According to PBEsol on r2SCAN+rVV10 geometries, tetragonal BaTiO3 with La replacing Ba at the 180° domain wall on (100) (with a and b clamped to SrTiO3, charge +1, defect at (0, 0, 0) of the non-polar parent's cell, one defect per 65 Å² of wall) (remark: not checked against measurements; the defect partly reverses its neighbours; uncorrected for its images' field, which can attract the wall) has a trapping energy of the defect at the domain wall, positive if attractive of 0.000 eV and a magnitude of the defect energy difference between the two domains of 0.000 eV.
According to harmonic transition-state theory on r2SCAN+rVV10//rev-vdW-DF2, the loss of one H atom from adsorbed CH2CHCC to the Mo(110) surface, leaving CHCHCC* and H* (remark: the same calculation in rev-vdW-DF2 missed its lab check on barriers) has a log10 of the rate constant of the forward reaction in s⁻¹ at 200 °C of 8.7, a log10 of the rate constant of the forward reaction in s⁻¹ at 300 °C of 9.5, a log10 of the rate constant of the forward reaction in s⁻¹ at 400 °C of 10.1 and a common logarithm of the rate constant of the back reaction in s⁻¹ per site, at 300 °C and unit coverages of 5.2.